According to binary-encounter-Bethe (BEB) theory on G0W0 levels//ωB97X-D3(BJ), gaseous RuF (name: ruthenium monofluoride) (remark: not checked against measurements) has a total electron-impact ionization cross section at 50 eV of 7.98 Å², a total electron-impact ionization cross section at 70 eV of 8.47 Å², a total electron-impact ionization cross section at 100 eV of 8.42 Å², a total electron-impact ionization cross section at 200 eV of 7.05 Å², a total electron-impact ionization cross section at 500 eV of 4.36 Å² and a total electron-impact ionization cross section at 1000 eV of 2.70 Å².
At the HISS level, interstitial-type O defect near the boundary of non-crystalline HfO2 on non-crystalline InGa3Zn2O8 (on the a-HfO2 side, 0.7 Å from interface 1, bonds: 1 O at charge +2, 2 Hf and 2 Zn at charge -2) (remark: one site in one model; includes a wider rearrangement of the stack; not converged with the cell's size; the same calculation in HSE06 missed its lab check) shows a transition level above valence band of amorphous InGa3Zn2O8 (0/-2) of 2.48 eV.
At the r2SCAN ΔSCF level, an O atom (neighbours Zn at 1.91 Å (which has 4 O), Zn at 1.92 Å (4 O), Zn at 1.99 Å (4 O), Zn at 2.05 Å (4 O); 3.51 Å from the defect) at an O vacancy holding one H (charge +1; as H on metal; the missing O was bonded to 1 Ga and 3 Zn; nearest metals Ga at 1.8 Å, Zn at 2.0 Å, Zn at 2.3 Å, Zn at 3.1 Å and Ga at 3.4 Å) in amorphous ternary oxide containing gallium and zinc in a mole ratio of 1 to 2 (remark: not checked against measurements; a learned potential made the glass; includes a lasting rearrangement of the glass; without the cell's charged background, about 0.2 eV higher per unit of positive charge) shows a core-level O 1s binding-energy shift (relative to its element's mean in the defect-free film) of -0.01 eV.
According to RPBE on rescaled r2SCAN geometries, phosphorus in an interstitial position (P_i) in ZrSi2 (zirconium disilicide) (Cmcm) (kick-out configuration with P on the Si site, in equilibrium with 1 bar PH3 and 1 bar H2, provided no compound precipitates) (remark: not checked against measurements) has a log10 of the solubility in P atoms per host atom (100 °C) of -39.3, a log10 of the solubility in P atoms per host atom (400 °C) of -21.3 and a log10 of the solubility in P atoms per host atom (800 °C) of -12.8.
At the r2SCAN with semicore states level, an O atom (bonded to 3 In at 2.07 to 2.12 Å) in amorphous ternary oxide containing indium and zinc in a mole ratio of 5 to 1 (pristine structure from quench run 4) (remark: such values missed their lab check; a learned potential made the glass) shows a quadrupole coupling C_Q of ¹⁷O of 5.85 MHz.
At the r2SCAN+rVV10 level, initially bare Si-Co-Si-trilayer-terminated CoSi2(111) after adsorption of 3.6 N per nm² (periodic surface cell, 1.10 nm² in area) (remark: a rebuilt layer, which a real surface needn't reach; this coverage is unstable against its neighbours, or a lower structure was missed) shows a work function of 4.64 eV and a change in work function from the unmodified surface of -0.69 eV.
According to hybrid DFT (HSE06), nitrogen replacing oxygen (N_O) in monoclinic zirconium oxide (O site, CN = 3 (Zr), d_avg = 2.09 Å, M = 1 μB (q = +4), 0 μB (q = +3), metastable at q = +3) (remark: it has rearranged away from the named sites; one charge is never the lowest (negative U)) has a transition level above valence band (+4/+3) of 1.84 eV and a transition level below conduction band (+4/+3) of 3.45 eV.
At the HSE06 on r2SCAN+rVV10 geometries level, Hf0.25Zr0.75O2:La (Pca2₁, 12.5% cation-site substitution, 3.12% of O sites vacant for charge balance) (zero external stress, single Zr21Hf7La4O62 SQS cell, lowest-lying free (unconstrained) switching path found, 32-f.u. cell) (remark: the polar phase is strongly distorted) shows a calculated band gap (at the transition state) of 5.18 eV.